First-principles data

We ran DFT-r2SCAN on trigonal Cu₅Ni₂Sb₂Sn₆ in P-3m1, #164 and found that its density is 8.17 g/cm³, its energy above competing phases is 42 meV/atom, its cohesive energy is 3.59 eV/atom and its states at Fermi level is 0.33 per eV per atom. We ran DFT-r2SCAN on tetragonal Ac₂BaO₄ in I-42d, #122 and found that its computed least direct gap is 4.09 eV. We ran the study of doping limits (r2SCAN, against HSE06's band edges) on rhombohedral Ga₃NO₃ in R-3m, #166 and found that its p-type doping limit above the valence-band top is 2.76 eV and its n-type doping limit below the conduction-band bottom is -0.11 eV. We ran DFT-r2SCAN on HfSn3O8 in P2 and found that its electronic permittivity by r2SCAN is 4.20. When trigonal CuInSSe₂Zr in P-3m1, #164 is calculated with r2SCAN+rVV10, the shear modulus is 17 GPa and the Young's modulus is 45 GPa. We ran DFT-r2SCAN on triclinic ordered CuW₀.₅Mo₀.₅O₄ in P1, #1 and found that its shear modulus is 55 GPa and its Young's modulus is 143 GPa. When triclinic MnO₁₄Rb₃Rh₂Sn₄ in P-1, #2 is calculated with DFT-r2SCAN, the shear modulus is 30 GPa and the Young's modulus is 78 GPa. When orthorhombic MnN₃Ni₈Zn₃ in Pmmm, #47 is calculated with DFT-r2SCAN, the volume is 11 Å³ per atom.